Calculated properties

N on O's site in amorphous InGaZnO4 of low density (5.24 g/cm³), at an O site originally bonded to Ga at 1.87 Å, In at 2.11 Å, In at 2.15 Å by r2SCAN (remark: a learned potential made the glass; not checked against measurements, and a related check on crystals missed; a single hole may be bound too weakly; one site in one model) => effective U of the defect -0.05 eV
C vacancy near the interface of SiO2 on 4H-SiC(1-100), site coordinated to 4 Si in the 4H-SiC layer, at a distance of 5.6 Å from interface 1 by HISS (remark: one site in one model; the same calculation in HSE06 missed its lab check) => effective correlation energy U for defect charge q = +1 0.25 eV, effective correlation energy U for defect charge q = 0 0.99 eV